Ge/ZnS0.125Se0.625Te0.25 on Ge(110) by HSE06+SOC => hole barrier from Ge into ZnS0.125Se0.625Te0.25 1.15 eV, theoretical energy gap of Ge 0.716 eV, theoretical energy gap of ZnS0.125Se0.625Te0.25 1.96 eV
GaSb/Hg0.0625Zn0.9375Se0.125Te0.875 on GaSb(110) by HSE06+SOC => hole barrier from GaSb into Hg0.0625Zn0.9375Se0.125Te0.875 0.743 eV, theoretical energy gap of GaSb 0.593 eV, theoretical energy gap of Hg0.0625Zn0.9375Se0.125Te0.875 1.61 eV
AlxGa1−xAs (x = 0.6875)/Ge on GaAs(110) by HSE06+SOC => hole barrier from Al0.6875Ga0.3125As into Ge -1.04 eV, theoretical energy gap of Al0.6875Ga0.3125As 1.95 eV, theoretical energy gap of Ge 0.711 eV
ZnS0.625Te0.375/In0.375Ga0.625As0.25P0.75 on Ge(110) by HSE06+SOC => hole barrier from ZnS0.625Te0.375 into In0.375Ga0.625As0.25P0.75 -0.191 eV, theoretical energy gap of ZnS0.625Te0.375 1.99 eV, theoretical energy gap of In0.375Ga0.625As0.25P0.75 1.71 eV
MgxZn1−xO (x = 0.125)/CdxZn1−xO (x = 0.1875) on ZnO(10−10) by HSE06+SOC (remark: this method failed a lab check: barrier for holes) => hole barrier from Mg0.125Zn0.875O into Cd0.1875Zn0.8125O -0.199 eV
InxGa1−xSb (x = 0.5)/InAs1−xSbx (x = 0.5) on InAs0.5Sb0.5(001) by HSE06+SOC => hole barrier from In0.5Ga0.5Sb into InAs0.5Sb0.5 0.221 eV, theoretical energy gap of In0.5Ga0.5Sb 0.246 eV
β-(InxGa1−x)2O3 (x = 0.125)/β-Ga2O3 on β-In0.25Ga1.75O3(−201) by a dielectric-dependent hybrid+SOC (remark: this method failed a lab check: barrier for holes) => hole barrier from β-In0.25Ga1.75O3 into β-Ga2O3 0.0569 eV
β-(InxGa1−x)2O3 (x = 0.25)/β-Ga2O3 on β-In0.25Ga1.75O3(001) by a dielectric-dependent hybrid+SOC (remark: this method failed a lab check: barrier for holes) => hole barrier from β-In0.5Ga1.5O3 into β-Ga2O3 0.00428 eV
ZnO/Mg0.1875Cd0.125Zn0.6875O on ZnO(0001) by HSE06+SOC (remark: this method failed a lab check: barrier for holes) => hole barrier from ZnO into Mg0.1875Cd0.125Zn0.6875O 0.0976 eV
AlN/GaN on GaN(0001) by HSE06+SOC (remark: this method failed a lab check: barrier for holes) => hole barrier from AlN into GaN -0.487 eV; vs experiment: the interface of AlN with GaN: valence band offset 0.7 eV (GaN's edge is the higher)
β-(AlxGa1−x)2O3 (x = 0.375)/β-Ga2O3 on β-Al1.25In0.5Ga0.25O3(001) by a dielectric-dependent hybrid+SOC (remark: this method failed a lab check: barrier for holes) => hole barrier from β-Al0.75Ga1.25O3 into β-Ga2O3 -0.0208 eV
β-Ga2O3/β-(AlxIn1−x)2O3 (x = 0.75) on β-Al0.25Ga1.75O3(001) by a dielectric-dependent hybrid+SOC (remark: this method failed a lab check: barrier for holes) => hole barrier from β-Ga2O3 into β-Al1.5In0.5O3 0.233 eV
InxGa1−xN (x = 0.125)/InxAl1−xN (x = 0.3125) on GaN(10−10) by HSE06+SOC (remark: this method failed a lab check: barrier for holes) => hole barrier from In0.125Ga0.875N into In0.3125Al0.6875N 0.111 eV
AlxGa1−xN (x = 0.25)/AlxGa1−xN (x = 0.6875) on AlN(0001) by HSE06+SOC (remark: this method failed a lab check: barrier for holes) => hole barrier from Al0.25Ga0.75N into Al0.6875Ga0.3125N 0.371 eV
Al0.625Ga0.375N/Al0.5Ga0.5N on GaN(10−10) by HSE06+SOC (remark: this method failed a lab check: barrier for holes) => hole barrier from Al0.625Ga0.375N into Al0.5Ga0.5N -0.170 eV
β-AlGaO3/β-Al1.5In0.25Ga0.25O3 on β-Ga2O3(−201) by a dielectric-dependent hybrid+SOC (remark: this method failed a lab check: barrier for holes) => hole barrier from β-AlGaO3 into β-Al1.5In0.25Ga0.25O3 0.00122 eV
In0.5Ga0.5P/In0.3125Al0.5625Ga0.125As0.3125P0.6875 on GaAs(001) by HSE06+SOC => hole barrier from In0.5Ga0.5P into In0.3125Al0.5625Ga0.125As0.3125P0.6875 0.138 eV, theoretical energy gap of In0.5Ga0.5P 1.94 eV
β-(AlxGa1−x)2O3 (x = 0.375)/β-(AlxGa1−x)2O3 (x = 0.25) on β-Al0.75Ga1.25O3(001) by a dielectric-dependent hybrid+SOC (remark: this method failed a lab check: barrier for holes) => hole barrier from β-Al0.75Ga1.25O3 into β-Al0.5Ga1.5O3 -0.0894 eV
β-(AlxGa1−x)2O3 (x = 0.75)/β-AlGaO3 on β-AlGaO3(010) by a dielectric-dependent hybrid+SOC (remark: this method failed a lab check: barrier for holes) => hole barrier from β-Al1.5Ga0.5O3 into β-AlGaO3 -0.115 eV
β-(AlxGa1−x)2O3 (x = 0.625)/β-AlxIn1−xGaO3 (x = 0.75) on β-Ga2O3(010) by a dielectric-dependent hybrid+SOC (remark: this method failed a lab check: barrier for holes) => hole barrier from β-Al1.25Ga0.75O3 into β-Al0.75In0.25GaO3 -0.0541 eV
Zn0.25Mg0.75S0.5625Se0.4375/Ge on GaAs(110) by HSE06+SOC => hole barrier from Zn0.25Mg0.75S0.5625Se0.4375 into Ge -2.57 eV, theoretical energy gap of Zn0.25Mg0.75S0.5625Se0.4375 3.55 eV, theoretical energy gap of Ge 0.711 eV
K0.5Na0.5TaO3/SrTiO3 on SrTiO3(001) by a dielectric-dependent hybrid+SOC => hole barrier from K0.5Na0.5TaO3 into SrTiO3 -0.457 eV, theoretical energy gap of K0.5Na0.5TaO3 4.01 eV, theoretical energy gap of SrTiO3 3.45 eV
β-(AlxGa1−x)2O3 (x = 0.625)/β-AlGaO3 on β-AlGaO3(−201) by a dielectric-dependent hybrid+SOC (remark: this method failed a lab check: barrier for holes) => hole barrier from β-Al1.25Ga0.75O3 into β-AlGaO3 -0.0984 eV
HgxCd1−xTe (x = 0.5)/InSb on InSb(110) by HSE06+SOC => hole barrier from Hg0.5Cd0.5Te into InSb -0.374 eV, theoretical energy gap of Hg0.5Cd0.5Te 0.426 eV, theoretical energy gap of InSb 0.0771 eV
KxNa1−xSbO3 (x = 0.5)/PbHfO3 on KNbO3(001) by a dielectric-dependent hybrid+SOC => hole barrier from K0.5Na0.5SbO3 into PbHfO3 -1.21 eV, theoretical energy gap of K0.5Na0.5SbO3 1.90 eV, theoretical energy gap of PbHfO3 3.06 eV
Zn0.125Cd0.875S0.25Se0.75/GaSb on GaSb(110) by HSE06+SOC => hole barrier from Zn0.125Cd0.875S0.25Se0.75 into GaSb -1.53 eV, theoretical energy gap of Zn0.125Cd0.875S0.25Se0.75 1.44 eV, theoretical energy gap of GaSb 0.593 eV
Ba0.5Pb0.5ZrO3/Ba0.5Pb0.5SnO3 on BaSnO3(001) by a dielectric-dependent hybrid+SOC => hole barrier from Ba0.5Pb0.5ZrO3 into Ba0.5Pb0.5SnO3 0.696 eV, theoretical energy gap of Ba0.5Pb0.5ZrO3 4.29 eV, theoretical energy gap of Ba0.5Pb0.5SnO3 2.96 eV
InxGa1−xAs (x = 0.25)/Ge1−xSnx (x = 0.09375) on Ge(110) by HSE06+SOC => hole barrier from In0.25Ga0.75As into Ge0.90625Sn0.09375 -0.638 eV, theoretical energy gap of In0.25Ga0.75As 0.977 eV, theoretical energy gap of Ge0.90625Sn0.09375 0.364 eV
PbHfxTi1−xO3 (x = 0.75)/BaxSr1−xTiO3 (x = 0.5) on PbZr0.5Ti0.5O3(001) by a dielectric-dependent hybrid+SOC => hole barrier from PbHf0.75Ti0.25O3 into Ba0.5Sr0.5TiO3 0.549 eV, theoretical energy gap of PbHf0.75Ti0.25O3 3.13 eV, theoretical energy gap of Ba0.5Sr0.5TiO3 3.16 eV
PbSnO3/SrZrO3 on SrZrO3(001) by a dielectric-dependent hybrid+SOC => hole barrier from PbSnO3 into SrZrO3 0.980 eV, theoretical energy gap of PbSnO3 3.03 eV, theoretical energy gap of SrZrO3 5.93 eV
β-AlGaO3/β-AlxIn1−xGaO3 (x = 0.75) on β-Al0.25Ga1.75O3(010) by a dielectric-dependent hybrid+SOC (remark: this method failed a lab check: barrier for holes) => hole barrier from β-AlGaO3 into β-Al0.75In0.25GaO3 -0.0404 eV
β-(AlxGa1−x)2O3 (x = 0.125)/β-Al0.75In0.5Ga0.75O3 on β-Al0.75In0.5Ga0.75O3(010) by a dielectric-dependent hybrid+SOC (remark: this method failed a lab check: barrier for holes) => hole barrier from β-Al0.25Ga1.75O3 into β-Al0.75In0.5Ga0.75O3 0.0540 eV